Relaxed structures from a DFT study of Mg on Si's site at the 90° Shockley partial in Si (Fd-3m)

They can include metastable forms and reference structures, such as a clean host or a free molecule. Learned potentials proposed many of the starting structures, and made any amorphous part.

The defect in the dipole's cell (MgSi575, charge -1, net moment 1 μB), relaxed in r2SCAN:
576
Lattice="18.8433 -18.9121 -0.0004 21.0148 18.9121 -0.0003 0 0 15.3992" pbc="T T T"
Si 16.442 -13 0.027
Si 23.079 -12.996 0.042
Si 18.658 -12.211 0.03
Si 25.252 -12.165 0.039
Si 11.926 -9.849 0.021
Si 7.473 -6.65 0.043
Si 9.704 -5.784 0.041
Si 35.316 2.736 0.037
Si 30.724 3.405 0.016
Si 30.703 5.808 0.045
Si 32.941 6.664 0.028
Si 26.254 9.061 0.005
Si 28.492 9.865 0.026
Si 21.752 12.207 0.026
Si 17.337 12.99 0.026
Si 23.967 12.995 0.039
Si 21.003 -16.155 0.084
Si 16.52 -15.365 0.055
Si 9.695 -3.369 0.063
Si 31.75 -2.842 0.13
Si 5.064 -2.748 0.095
Si 37.888 -0.394 0.126
Si 35.595 0.362 0.092
Si 8.647 2.895 0.128
Si 4.336 3.564 0.093
Si 17.238 15.333 0.061
Si 23.868 15.355 0.074
Si 19.407 16.163 0.066
Si 4.74 -0.392 0.243
Si 2.486 0.401 0.161
Si 9.093 0.617 0.528
Si 31.091 -0.62 0.574
Si 11.361 0.628 1.425
Si 28.96 -0.674 1.595
Si 15.746 -0.396 1.709
Si 26.391 -3.627 1.846
Si 13.148 -3.471 1.826
Si 19.9 -3.542 1.847
Si 28.592 -2.956 1.835
Si 15.449 -2.741 1.829
Si 22.137 -2.738 1.848
Si 22.413 -0.387 1.807
Si 18.008 0.394 1.789
Si 24.673 0.405 1.783
Si 18.287 2.743 1.831
Si 11.776 2.909 1.788
Si 13.992 3.593 1.811
Si 15.313 -12.211 1.949
Si 21.937 -9.855 1.922
Si 15.292 -9.839 1.92
Si 28.518 -9.801 1.876
Si 17.523 -9.056 1.915
Si 24.131 -9.054 1.917
Si 10.813 -9.02 1.948
Si 30.737 -6.793 1.877
Si 17.558 -6.692 1.88
Si 24.146 -6.715 1.885
Si 26.346 -5.955 1.868
Si 32.918 -5.987 1.947
Si 13.084 -5.851 1.877
Si 19.79 -5.902 1.879
Si 24.975 2.751 1.856
Si 20.525 3.547 1.854
Si 27.275 3.486 1.862
Si 14.054 5.931 1.852
Si 20.633 5.906 1.88
Si 27.34 5.867 1.9
Si 16.256 6.709 1.863
Si 22.866 6.697 1.895
Si 9.684 6.796 1.866
Si 16.275 9.056 1.891
Si 22.898 9.061 1.921
Si 11.902 9.805 1.876
Si 18.477 9.846 1.912
Si 25.13 9.845 1.935
Si 18.438 12.197 1.943
Si 17.681 -16.146 1.984
Si 19.88 -15.355 1.997
Si 13.088 -13.02 1.953
Si 19.779 -13 1.959
Si 21.976 -12.207 1.96
Si 10.826 -6.616 1.954
Si 6.316 -5.882 1.973
Si 32.863 -3.66 1.994
Si 6.242 -3.511 2.008
Si 34.986 -2.76 1.99
Si 8.464 -2.647 2.022
Si 39.011 0.405 2.029
Si 31.947 2.667 1.977
Si 5.436 2.768 2.028
Si 34.173 3.518 1.971
Si 7.565 3.658 2.039
Si 7.506 5.989 1.971
Si 29.592 6.653 1.952
Si 29.604 9.05 1.956
Si 25.105 12.217 1.962
Si 20.634 13.001 1.952
Si 20.529 15.358 1.983
Si 22.727 16.15 2.001
Si 1.406 -0.401 2.067
Si 34.586 -0.412 2.092
Si 5.807 0.422 2.193
Si 32.294 0.32 2.3
Si 8.086 -0.311 2.385
Si 12.374 -0.304 3.423
Si 28.047 0.303 3.583
Si 14.666 0.405 3.604
Si 12.024 -2.644 3.742
Si 19.101 -0.4 3.72
Si 25.76 -0.403 3.686
Si 21.367 0.402 3.748
Si 14.998 2.747 3.728
Si 10.772 3.757 3.738
Si 18.637 -9.842 3.845
Si 25.223 -9.829 3.846
Si 20.851 -9.05 3.842
Si 27.42 -9.053 3.805
Si 14.169 -9.045 3.841
Si 14.198 -6.664 3.806
Si 20.883 -6.692 3.809
Si 27.423 -6.734 3.795
Si 29.644 -6.056 3.794
Si 16.453 -5.9 3.8
Si 23.096 -5.89 3.807
Si 29.648 -3.752 3.769
Si 16.554 -3.538 3.76
Si 23.199 -3.533 3.78
Si 18.817 -2.75 3.769
Si 25.42 -2.748 3.766
Si 28.408 2.657 3.775
Si 21.619 2.755 3.776
Si 17.219 3.541 3.754
Si 23.883 3.538 3.791
Si 17.323 5.898 3.786
Si 23.976 5.904 3.817
Si 10.778 6.062 3.779
Si 12.997 6.74 3.78
Si 19.539 6.696 3.805
Si 26.232 6.667 3.833
Si 13 9.061 3.803
Si 19.571 9.053 3.834
Si 15.2 9.828 3.829
Si 21.784 9.851 3.846
Si 21 -16.153 3.93
Si 16.557 -15.347 3.908
Si 16.457 -12.987 3.878
Si 23.08 -12.995 3.891
Si 18.671 -12.202 3.879
Si 25.253 -12.162 3.89
Si 11.93 -9.845 3.87
Si 7.471 -6.645 3.895
Si 9.704 -5.783 3.89
Si 9.694 -3.368 3.912
Si 31.784 -2.885 3.923
Si 5.063 -2.744 3.943
Si 35.363 2.764 3.903
Si 30.74 3.395 3.881
Si 4.334 3.565 3.941
Si 30.718 5.809 3.879
Si 32.953 6.668 3.878
Si 26.257 9.052 3.858
Si 28.491 9.871 3.878
Si 15.171 12.159 3.863
Si 21.75 12.211 3.874
Si 17.343 12.996 3.87
Si 23.966 12.999 3.887
Si 17.246 15.349 3.904
Si 23.868 15.359 3.922
Si 19.422 16.159 3.916
Si 37.97 -0.391 3.963
Si 2.477 0.402 4.004
Si 35.725 0.409 3.963
Si 8.646 2.897 3.977
Si 4.735 -0.39 4.089
Si 31.374 -0.602 4.32
Si 9.09 0.619 4.378
Si 11.357 0.629 5.275
Si 29.165 -0.613 5.412
Si 15.747 -0.396 5.552
Si 18.01 0.396 5.625
Si 11.774 2.909 5.637
Si 28.519 -9.799 5.727
Si 30.733 -6.781 5.733
Si 17.561 -6.688 5.73
Si 24.168 -6.692 5.735
Si 13.085 -5.851 5.726
Si 19.794 -5.898 5.73
Si 26.375 -5.92 5.717
Si 26.445 -3.58 5.694
Si 13.149 -3.471 5.675
Si 19.905 -3.539 5.699
Si 28.664 -2.891 5.679
Si 15.45 -2.74 5.677
Si 22.142 -2.737 5.703
Si 22.465 -0.391 5.673
Si 24.755 0.385 5.667
Si 18.287 2.746 5.677
Si 24.997 2.739 5.712
Si 20.525 3.546 5.697
Si 27.303 3.456 5.726
Si 13.989 3.594 5.659
Si 14.053 5.932 5.698
Si 20.632 5.904 5.725
Si 16.26 6.698 5.717
Si 22.864 6.698 5.739
Si 9.684 6.797 5.717
Si 16.284 9.039 5.748
Si 11.901 9.812 5.729
Si 17.695 -16.139 5.843
Si 13.103 -13 5.807
Si 19.786 -12.992 5.811
Si 15.328 -12.199 5.8
Si 21.984 -12.198 5.81
Si 15.298 -9.83 5.771
Si 21.948 -9.844 5.772
Si 10.815 -9.02 5.797
Si 17.529 -9.05 5.765
Si 24.144 -9.037 5.767
Si 10.826 -6.616 5.803
Si 32.92 -5.99 5.791
Si 6.312 -5.874 5.821
Si 32.863 -3.661 5.828
Si 34.997 -2.765 5.837
Si 31.988 2.693 5.828
Si 34.204 3.544 5.827
Si 27.351 5.847 5.756
Si 7.506 5.99 5.821
Si 29.602 6.642 5.796
Si 29.608 9.046 5.798
Si 22.897 9.062 5.767
Si 18.478 9.85 5.761
Si 25.128 9.848 5.78
Si 18.442 12.205 5.792
Si 25.103 12.22 5.808
Si 20.639 13.002 5.804
Si 20.536 15.358 5.838
Si 19.892 -15.348 5.85
Si 6.24 -3.505 5.857
Si 8.463 -2.646 5.872
Si 1.418 -0.398 5.925
Si 34.737 -0.403 5.926
Si 39.03 0.412 5.895
Si 5.434 2.768 5.878
Si 7.564 3.659 5.889
Si 22.732 16.152 5.853
Si 5.803 0.422 6.042
Si 32.51 0.372 6.057
Si 8.083 -0.31 6.233
Si 12.374 -0.303 7.27
Si 14.668 0.405 7.449
Si 28.309 0.269 7.525
Si 27.428 -6.721 7.648
Si 16.454 -5.898 7.649
Si 29.647 -3.708 7.643
Si 16.554 -3.537 7.609
Si 23.216 -3.527 7.627
Si 18.815 -2.749 7.616
Si 25.445 -2.739 7.62
Si 12.024 -2.644 7.59
Si 19.09 -0.399 7.556
Si 25.896 -0.41 7.578
Si 21.349 0.404 7.576
Si 14.998 2.748 7.576
Si 21.615 2.757 7.618
Si 17.22 3.539 7.605
Si 23.878 3.544 7.628
Si 10.771 3.756 7.587
Si 17.323 5.896 7.641
Si 10.778 6.06 7.629
Si 12.997 6.736 7.628
Si 13.001 9.055 7.649
Si 16.46 -12.982 7.732
Si 23.083 -12.991 7.742
Si 18.674 -12.198 7.731
Si 25.256 -12.158 7.739
Si 11.934 -9.837 7.721
Si 18.64 -9.838 7.695
Si 25.227 -9.823 7.696
Si 14.173 -9.04 7.692
Si 20.855 -9.047 7.692
Si 27.424 -9.043 7.655
Si 14.2 -6.661 7.656
Si 20.888 -6.687 7.658
Si 7.469 -6.64 7.738
Si 29.645 -6.024 7.651
Si 23.104 -5.885 7.656
Si 9.704 -5.781 7.739
Si 28.457 2.652 7.654
Si 30.763 3.416 7.732
Si 30.731 5.826 7.724
Si 23.973 5.908 7.659
Si 19.54 6.694 7.651
Si 26.227 6.675 7.672
Si 32.964 6.679 7.732
Si 19.572 9.051 7.681
Si 26.255 9.058 7.7
Si 15.201 9.825 7.676
Si 21.786 9.849 7.695
Si 28.488 9.879 7.716
Si 15.174 12.155 7.708
Si 21.753 12.209 7.726
Si 17.345 12.995 7.721
Si 23.968 12.998 7.738
Si 21.005 -16.15 7.786
Si 16.563 -15.343 7.765
Si 9.694 -3.367 7.761
Si 31.801 -2.878 7.757
Si 5.065 -2.745 7.795
Si 37.987 -0.387 7.833
Si 35.368 2.771 7.768
Si 8.644 2.895 7.827
Si 4.338 3.568 7.793
Si 17.248 15.349 7.759
Si 23.87 15.358 7.774
Si 19.424 16.161 7.768
Si 4.74 -0.39 7.942
Si 2.487 0.405 7.861
Si 35.749 0.417 7.854
Si 31.566 -0.561 7.961
Si 9.088 0.618 8.228
Si 11.358 0.627 9.125
Si 15.745 -0.395 9.399
Si 13.148 -3.469 9.524
Si 19.906 -3.539 9.544
Si 15.449 -2.739 9.525
Si 22.144 -2.736 9.547
Si 22.434 -0.388 9.492
Si 18.006 0.395 9.469
Si 24.707 0.398 9.466
Si 18.288 2.744 9.526
Si 24.983 2.748 9.548
Si 11.775 2.908 9.486
Si 20.525 3.547 9.543
Si 13.99 3.593 9.508
Si 14.053 5.931 9.548
Si 15.298 -9.829 9.622
Si 21.942 -9.85 9.622
Si 28.518 -9.8 9.575
Si 10.814 -9.015 9.646
Si 17.529 -9.049 9.616
Si 24.137 -9.047 9.618
Si 30.735 -6.791 9.575
Si 17.562 -6.687 9.579
Si 24.154 -6.706 9.588
Si 32.921 -6 9.632
Si 19.795 -5.898 9.578
Si 26.356 -5.942 9.575
Si 13.084 -5.849 9.576
Si 26.405 -3.609 9.559
Si 28.616 -2.952 9.585
Si 29.062 -0.663 9.623
Si 27.282 3.48 9.56
Si 20.632 5.907 9.574
Si 27.343 5.866 9.59
Si 16.257 6.705 9.57
Si 22.866 6.698 9.587
Si 29.588 6.673 9.625
Si 9.684 6.796 9.566
Si 16.277 9.051 9.606
Si 22.898 9.062 9.617
Si 29.602 9.064 9.635
Si 11.902 9.805 9.571
Si 18.479 9.843 9.608
Si 25.13 9.847 9.629
Si 18.443 12.193 9.638
Si 17.692 -16.141 9.702
Si 19.888 -15.35 9.704
Si 13.102 -12.999 9.664
Si 19.784 -12.995 9.663
Si 15.327 -12.198 9.654
Si 21.981 -12.202 9.661
Si 10.826 -6.613 9.652
Si 6.315 -5.881 9.673
Si 32.869 -3.675 9.66
Si 6.242 -3.51 9.709
Si 34.993 -2.766 9.688
Si 8.464 -2.647 9.723
Si 31.97 2.73 9.688
Si 5.435 2.768 9.73
Si 34.203 3.545 9.692
Si 7.565 3.658 9.739
Si 7.506 5.989 9.671
Si 25.105 12.219 9.659
Si 20.638 13 9.655
Si 20.536 15.356 9.69
Si 22.732 16.151 9.704
Si 1.426 -0.399 9.78
Si 34.703 -0.403 9.79
Si 39.043 0.413 9.761
Si 5.803 0.421 9.897
Si 32.47 0.409 9.862
Si 8.083 -0.31 10.086
Si 12.376 -0.304 11.121
Si 30.909 -0.701 11.213
Si 14.67 0.405 11.299
Si 12.025 -2.644 11.441
Si 19.083 -0.4 11.4
Si 25.643 -0.394 11.446
Si 27.886 0.325 11.409
Si 21.338 0.406 11.415
Si 14.999 2.748 11.425
Si 10.773 3.757 11.437
Si 18.635 -9.844 11.547
Si 25.217 -9.837 11.547
Si 20.849 -9.053 11.543
Si 27.413 -9.066 11.506
Si 14.167 -9.043 11.542
Si 27.409 -6.751 11.499
Si 14.197 -6.663 11.505
Si 20.879 -6.695 11.51
Si 29.633 -6.109 11.509
Si 16.451 -5.9 11.498
Si 23.091 -5.894 11.509
Si 29.64 -3.818 11.496
Si 16.552 -3.538 11.457
Si 23.19 -3.54 11.484
Si 31.744 -2.884 11.539
Si 18.813 -2.751 11.463
Si 25.406 -2.748 11.481
Si 28.372 2.671 11.495
Si 21.611 2.757 11.466
Si 17.221 3.539 11.453
Si 23.873 3.545 11.476
Si 30.692 5.845 11.544
Si 17.324 5.896 11.489
Si 23.974 5.908 11.508
Si 10.779 6.061 11.478
Si 12.999 6.737 11.477
Si 19.54 6.696 11.502
Si 26.229 6.674 11.522
Si 13 9.057 11.499
Si 19.571 9.054 11.533
Si 15.192 9.847 11.535
Si 21.786 9.849 11.545
Si 21.001 -16.155 11.638
Si 16.541 -15.355 11.619
Si 16.452 -12.992 11.585
Si 23.078 -12.998 11.593
Si 18.666 -12.205 11.582
Si 25.25 -12.168 11.591
Si 11.927 -9.843 11.569
Si 7.472 -6.65 11.593
Si 9.704 -5.784 11.59
Si 9.695 -3.369 11.612
Si 5.064 -2.747 11.647
Si 35.346 2.745 11.636
Si 30.7 3.458 11.571
Si 4.334 3.563 11.645
Si 32.942 6.673 11.58
Si 26.256 9.057 11.551
Si 28.492 9.866 11.573
Si 15.155 12.186 11.577
Si 21.752 12.209 11.577
Si 17.344 12.982 11.563
Si 23.967 12.998 11.589
Si 17.25 15.324 11.599
Si 23.868 15.358 11.626
Si 19.418 16.159 11.616
Si 37.962 -0.392 11.674
Si 2.479 0.4 11.722
Si 35.713 0.383 11.74
Si 8.647 2.895 11.677
Si 4.736 -0.392 11.798
Si 9.093 0.618 12.078
Si 11.362 0.628 12.975
Si 29.112 -0.576 13.187
Si 15.747 -0.396 13.25
Si 18.01 0.394 13.322
Si 11.777 2.909 13.336
Si 28.518 -9.806 13.427
Si 30.736 -6.81 13.437
Si 17.555 -6.692 13.429
Si 24.165 -6.693 13.436
Si 13.084 -5.852 13.426
Si 19.785 -5.903 13.429
Si 26.373 -5.919 13.421
Si 26.449 -3.574 13.401
Si 13.149 -3.471 13.374
Si 19.89 -3.545 13.397
Si 28.676 -2.886 13.392
Si 15.45 -2.741 13.376
Si 22.12 -2.741 13.401
Si 22.357 -0.388 13.366
Si 24.587 0.414 13.359
Si 18.287 2.744 13.376
Si 24.958 2.754 13.409
Si 20.524 3.547 13.395
Si 27.261 3.489 13.425
Si 13.992 3.594 13.359
Si 14.054 5.932 13.398
Si 20.633 5.906 13.425
Si 16.259 6.704 13.418
Si 22.866 6.697 13.437
Si 9.684 6.792 13.416
Si 11.905 9.792 13.43
Si 17.685 -16.148 13.547
Si 13.088 -13.018 13.506
Si 19.782 -12.997 13.513
Si 15.309 -12.203 13.5
Si 21.979 -12.201 13.511
Si 15.293 -9.834 13.47
Si 21.944 -9.846 13.472
Si 17.522 -9.053 13.465
Si 10.812 -9.022 13.498
Si 24.141 -9.039 13.468
Si 10.825 -6.618 13.503
Si 6.316 -5.883 13.523
Si 32.879 -5.91 13.483
Si 32.826 -3.546 13.538
Si 35.018 -2.792 13.525
Si 31.876 2.736 13.475
Si 34.118 3.527 13.519
Si 27.335 5.869 13.451
Si 7.506 5.986 13.521
Si 29.595 6.637 13.497
Si 16.277 9.05 13.45
Si 29.605 9.039 13.499
Si 22.898 9.061 13.467
Si 18.477 9.849 13.462
Si 25.13 9.847 13.48
Si 18.438 12.203 13.494
Si 25.105 12.218 13.509
Si 20.635 13 13.505
Si 20.528 15.357 13.54
Si 19.883 -15.353 13.553
Si 6.243 -3.512 13.559
Si 8.465 -2.648 13.572
Si 34.54 -0.503 13.569
Si 1.401 -0.403 13.637
Si 39.003 0.401 13.616
Si 5.436 2.766 13.579
Si 7.566 3.656 13.589
Si 22.726 16.149 13.556
Mg 31.975 0.188 13.66
Si 5.809 0.42 13.745
Si 8.087 -0.311 13.935
Si 12.379 -0.303 14.972
Si 27.995 0.31 15.127
Si 25.708 -0.398 15.226
Si 14.675 0.405 15.152
Si 27.417 -6.741 15.346
Si 29.635 -6.066 15.346
Si 16.449 -5.902 15.35
Si 29.647 -3.765 15.335
Si 16.548 -3.54 15.31
Si 23.193 -3.539 15.323
Si 18.808 -2.753 15.319
Si 25.412 -2.747 15.314
Si 12.026 -2.644 15.291
Si 19.067 -0.4 15.268
Si 21.311 0.41 15.295
Si 15 2.748 15.277
Si 28.397 2.659 15.336
Si 21.604 2.76 15.324
Si 17.223 3.538 15.305
Si 23.865 3.552 15.337
Si 10.773 3.756 15.287
Si 17.325 5.895 15.338
Si 10.78 6.06 15.329
Si 13 6.733 15.33
Si 18.631 -9.849 15.394
Si 25.221 -9.833 15.396
Si 20.845 -9.056 15.391
Si 27.417 -9.059 15.353
Si 14.165 -9.047 15.391
Si 14.195 -6.667 15.356
Si 20.877 -6.697 15.357
Si 23.09 -5.896 15.355
Si 23.97 5.913 15.364
Si 19.542 6.694 15.354
Si 26.224 6.681 15.378
Si 13.002 9.05 15.354
Si 19.571 9.052 15.383
Si 21.786 9.846 15.396
Si 15.189 9.854 15.369
Si 15.149 12.195 15.394
